DFT results

Q: What does r²SCAN on PBEsol geometries give for Mo₈₀Al₂₀ with an amorphous structure (from a melt-quench simulation) (remark: one sample is partly crystalline; not fully relaxed; a learned potential made the glass)?
A: The D(E_F) is 0.68 states/(eV atom).

Q: What does r2SCAN meta-GGA give for an isolated 1.98 nm thick (111) slab of TiSi₂ in Fddd, #70 (32-atomic-layer slab, Si termination on both sides, each truncated 0.28 Å above the underlying Si layer, axes chosen so that a < b < c) (remark: partly reconstructed from the ideal cut)?
A: The electronic density of states at the Fermi energy, N(E_F) is 0.427 states/(eV atom).

Q: What does DFT (PBEsol) give for site-exchange disorder in RuAl in Pm-3m, #221 (long-range order parameter S = 0.75, with 1 fully ordered and 0 fully disordered) (remark: run without spin, though such a defect may be magnetic)?
A: The electronic density of states at the Fermi energy, N(E_F) is 0.61 states/(eV atom) and the energy per atom relative to the perfect crystal is 0.129 eV/atom.

Q: What does PBEsol + non-self-consistent spin-orbit coupling on rescaled r²SCAN geometries give for an isolated 2.16 nm thick (0001) slab of TaN in P-6m2, #187 (atomic layers: 15, termination: Ta on both faces) (remark: functionals differ widely on its moments)?
A: The electronic density of states at the Fermi energy, N(E_F) is 0.213 states/(eV atom).

Q: What does r²SCAN on PBEsol geometries give for randomly placed Si atoms on V sites in V3Si in Pm-3n (6.2 per 100 lattice sites, or 8% of the V sites)?
A: The electronic density of states at the Fermi energy, N(E_F) is 0.84 states/(eV atom).

Task: estimate the RPBE on rescaled PBEsol geometries result for an isolated 1.2 nm thick (110) slab of CoAl in Pm-3m, #221 (6 layers of atoms, upper face decorated with ordered oxygen adatoms at an areal density of 8.9 nm⁻²).
Answer: N(E_F) per atom of the conductor 0.585 states/(eV atom)

Q: What does RPBE on rescaled r²SCAN geometries give for an unsupported Ø 0.46 nm nanowire with [10-10] axial orientation, made of WC in P-6m2, #187 (8 atoms per unit cell, composition W₄C₄) (remark: partly reconstructed from the ideal cut)?
A: The broadened density of states at the Fermi level (E_F in the band gap) is 0.0008 states/(eV atom).

Q: What does DFT (PBEsol) give for a random distribution of Si on the Ta sublattice of Ta in Im-3m, #229 (concentration of 12.0 per 100 host sites)?
A: The electronic density of states at the Fermi energy, N(E_F) is 0.94 states/(eV atom).

Q: What does DFT (PBEsol) give for N atoms randomly occupying interstitial sites in NiSi in Pnma, #62 (concentration of 6.2 per 100 host sites) (remark: a cell changed shape, which a film might not allow)?
A: The electronic density of states at the Fermi energy, N(E_F) is 0.32 states/(eV atom).

Q: What does LDA on PBEsol geometries give for a random distribution of rhodium vacancies in RhSi in Pnma, #62 (concentration 6% on the rhodium sublattice, 3.0 per 100 sites overall)?
A: The electronic density of states at the Fermi energy, N(E_F) is 0.32 states/(eV atom).

Task: estimate the RPBE on rescaled r²SCAN geometries result for an unsupported Ø 0.58 nm nanowire with [110] axial orientation, made of MoSi₂ in I4/mmm, #139 (9 atoms per unit cell, composition Mo₃Si₆) (remark: partly reconstructed from the ideal cut).
Answer: broadened density of states at the Fermi level (E_F in the band gap) 0.0239 states/(eV atom)

Task: estimate the PBEsol on rescaled r²SCAN geometries result for an unsupported Ø 1.27 nm nanowire with [111] axial orientation, made of Al in Fm-3m, #225 (55 atoms per period).
Answer: electronic density of states at the Fermi energy, N(E_F) 0.419 states/(eV atom)

Task: estimate the DFT (PBEsol) result for Al₃Lu with an amorphous structure (from a melt-quench simulation) (remark: a learned potential made the glass).
Answer: D(E_F) 0.48 states/(eV atom) and energy above the Pm-3m crystal 0.197 eV/atom

Q: What does r²SCAN on PBEsol geometries give for antisite disorder in Re2Al in I4/mmm (long-range order parameter -0.01, where 1 is ordered and 0 random) (remark: a cell changed shape, which a film might not allow)?
A: The electronic density of states at the Fermi energy, N(E_F) is 0.51 states/(eV atom) and the energy per atom relative to the perfect crystal is 0.251 eV/atom.

Task: estimate the r2SCAN meta-GGA result for an isolated 1.78 nm thick (111) slab of Ir in Fm-3m, #225 (number of atomic layers N = 8).
Answer: electronic density of states at the Fermi energy, N(E_F) 0.948 states/(eV atom)

Task: estimate the PBEsol on rescaled r²SCAN geometries result for an isolated 0.63 nm thick (100) slab of Mo in Im-3m, #229 (number of atomic layers N = 4) (remark: functionals differ widely on its moments).
Answer: electronic density of states at the Fermi energy, N(E_F) 1.41 states/(eV atom)